Q: What does r2SCAN give for Pb substituting for Sn (site 4 of 5) in Sn5Ge4Si (space group C2) (1 in 15)?
A: The electronic DOS in a window of about ±0.4 eV centered on the Fermi energy is 0.078 states/eV per atom.

Q: What does mBEEF give for Sc3As2S (space group Immm) (remark: doubtful: it includes the strain energy of another functional's geometry)?
A: The ΔHf is -1.70 eV/atom.

Task: estimate the PBEsol result for Ag2F5 (space group C2/c, no. 15).
Answer: shortest interatomic distance 2.045 Å

Task: estimate the LDA result for the (100) facet of RhPd2Cu5 (space group I4/mmm, no. 139) (5.7 Å thick film).
Answer: electronic DOS in a window of about ±0.2 eV centered on the Fermi energy 1.040 states/eV per atom

Q: What does r2SCAN give for La6RhCo (space group R-3, no. 148)?
A: The electronic DOS in a window of about ±0.2 eV centered on the Fermi energy is 1.025 states/eV per atom.

Q: What does r2SCAN give for a palladium dopant on a cobalt site in MgCo2P2 (space group I4/mmm, no. 139) (site fraction 1/10)?
A: The substitution energy is 0.70 eV.

Task: estimate the PBEsol+U result for a (101) thin film of EuRu2As2 (ca. 8 Å thick).
Answer: net magnetization 1.42 Bohr magnetons per atom

Task: estimate the r2SCAN+SOC result for Cd substituting for Ag in AgCuIn2Te4 (space group I-42m) (1 in 4) (remark: doubtful: it includes the strain energy of another functional's geometry).
Answer: substitution energy 0.00 eV

Task: estimate the LDA result for ordered BaMg0.25Cd0.75 (space group Im-3m, no. 229) (remark: doubtful: it includes the strain energy of another functional's geometry).
Answer: ΔE_mix vs. Pmma BaMg and Pmma BaCd 4.455 meV per atom

Q: What does HSE12s give for Y6FeTe2 (space group P-62m, no. 189)?
A: The electronic DOS in a window of about ±0.4 eV centered on the Fermi energy is 0.701 states/eV per atom, the spin polarization near the Fermi level is 12.56 % and the maximum site-projected spin moment is 3.140 μ_B.

Q: What does r2SCAN give for the (100) surface of CoPd5 (space group Cmmm) (3.8 Å film)?
A: The electronic DOS in a window of about ±0.2 eV centered on the Fermi energy is 1.053 states/eV per atom, the spin polarization near the Fermi level is -35.37 % and the maximum site-projected spin moment is 2.438 μ_B.

Task: estimate the r2SCAN result for the (11-20) facet of Ru2PtNiAl4 (space group R-3m, no. 166) (4.2 Å thick film).
Answer: electronic DOS in a window of about ±0.2 eV centered on the Fermi energy 0.649 states/eV per atom

Q: What does r2SCAN give for a gallium dopant on an aluminum site (next to 9 Al and 3 Cr) in CrAl5 (space group C2/c, no. 15) (site fraction 1/30)?
A: The substitution energy is 0.33 eV.

Task: estimate the GAM result for the (001) surface of VF3 (space group Pnma) (7.8 Å film).
Answer: calculated energy gap 0.00 eV

Task: estimate the vdW-DF-C09 result for an antimony dopant on a sulfur site in NaHS (space group R3m, no. 160) (site fraction 1/12).
Answer: total magnetization of the cell 1 μ_B and maximum site-projected spin moment 0.553 μ_B

Task: estimate the r2SCAN+rVV10 result for an antimony dopant on a ruthenium site in layered perovskite Sr2RuO4 (space group I4/mmm, no. 139) (site fraction 1/5).
Answer: electronic DOS in a window of about ±0.4 eV centered on the Fermi energy 0.356 states/eV per atom

Task: estimate the PBEsol result for Ba2Al (space group P-62m).
Answer: calculated energy gap 0.00 eV

Q: What does r2SCAN give for the (100) facet of ordered LaP0.8Sb0.2 (space group C2/m, no. 12) (6.2 Å thick film)?
A: The average nearest-neighbor distance is 2.785 Å, the z_max − z_min of the slab's atomic positions is 4.498 Å and the shortest interatomic distance is 2.733 Å.

Q: What does r2SCAN give for an arsenic dopant on a phosphorus site in ordered GaP0.5Sb0.5 (space group I-42d, no. 122) (site fraction 1/10)?
A: The substitution energy is 0.08 eV.

Task: estimate the HSE06 result for a sulfur dopant on a nitrogen site in Zr6NO (space group R-3, no. 148) (site fraction 1/4).
Answer: electronic DOS in a window of about ±0.4 eV centered on the Fermi energy 0.384 states/eV per atom

Q: What does MVS give for purple gold (AuAl2) (remark: doubtful)?
A: The electronic DOS in a window of about ±0.4 eV centered on the Fermi energy is 0.318 states/eV per atom.

Task: estimate the PBEsol result for the (11-20) surface of Sc2SbTe (space group R3m) (6.0 Å film).
Answer: electronic DOS in a window of about ±0.2 eV centered on the Fermi energy 0.672 states/eV per atom

Task: estimate the HSE06 result for the (100) facet of BaCu2Si (space group Pmmn, no. 59) (8.3 Å thick film).
Answer: calculated energy gap 0.00 eV

Q: What does HSE06 give for Ca2Pd4AlGe3 (space group P-4m2, no. 115)?
A: The electronic DOS in a window of about ±0.4 eV centered on the Fermi energy is 0.405 states/eV per atom.

Q: What does r2SCAN give for Y2Ni6Al3Tl (space group C2/m, no. 12)?
A: The electronic DOS in a window of about ±0.4 eV centered on the Fermi energy is 0.723 states/eV per atom and the ΔE_mix vs. Cmmm YNi3Al2 and Cmmm YNi3Tl2 is 2.413 meV per atom.

Task: estimate the PBEsol result for neutral antisite tellurium on the germanium sublattice (site 1 of 5) in ordered Sn0.125Ge0.875Te (space group Pm, no. 6) (pure-element reservoirs, 32-atom supercell) (remark: doubtful).
Answer: ΔEf 0.51 eV

Q: What does PBEsol give for a silver dopant on a scandium site in wolframite-type ScTaO4 (space group P2/c, no. 13) (dopant: Ag, 12.5%)?
A: The total magnetization of the cell is 2 μ_B and the maximum site-projected spin moment is 0.751 μ_B.

Q: What does r2SCAN give for the (11-20) facet of ordered Ga1.5Al0.5NP (space group R3m, no. 160) (5.3 Å thick film)?
A: The ionization potential is 5.40 eV.

Q: What does SevenNet-0 (machine-learned potential) give for CsLaTe2 (space group P6_3/mmc, no. 194)?
A: The ΔHf is -1.54 eV/atom.

Task: estimate the r2SCAN result for the (010) facet of GeSi5 (space group P2_1/m, no. 11) (film thickness: 5.8 Å, termination: H).
Answer: E_vac − E_CBM 3.22 eV

Q: What does r2SCAN give for 3R-Lu2CCl2?
A: The orientationally averaged effective hole mass (harmonic average) is 1.014 m0.

Q: What does HISS give for the (11-20) facet of Ta2Nb2C3 (space group R-3m, no. 166) (7.8 Å thick film)?
A: The calculated energy gap is 0.00 eV.